Computed values

| compound | space group | method | shear modulus [GPa] | Young's modulus [GPa] |
|---|---|---|---|---|
| LiSnCl$_3$ (lithium tin trichloride) | #161 | r2SCAN+rVV10 | 7 | 19 |
| Ti3SnO8 | Immm | r2SCAN+U | 112 | 287 |